Computed values

Crystal	Symmetry	System	Theory	Result	experimental value
Th2S3-type Ti2O3	Pnma	-	r2SCAN	shear elastic modulus 162 GPa; tensile modulus 403 GPa	Ti2O3 (R-3c): shear modulus 94.5 GPa
vanadium monoxide (VO)	#194	-	r2SCAN+U	shear elastic modulus 107.2 GPa	-
As2 Ba1 Cu1 Zn1	#66	-	r2SCAN	shear elastic modulus 25 GPa; tensile modulus 65 GPa	-
Cs2 O10 Sc2 Sn3	#12	non-spin-polarized	r2SCAN	shear elastic modulus 44 GPa; tensile modulus 116 GPa	-
Ni4CdP3	Imm2	-	r2SCAN	shear elastic modulus 69 GPa; tensile modulus 182 GPa	-
B2 F2 O3 Pb1	#45	-	r2SCAN+rVV10	shear elastic modulus 46 GPa; tensile modulus 116 GPa	-
NaGa2H7	R-3c	-	r2SCAN	shear elastic modulus 4.2 GPa; tensile modulus 10 GPa	-
Al1 Au1 Nb1	#63	-	r2SCAN	shear elastic modulus 88 GPa; tensile modulus 227 GPa	-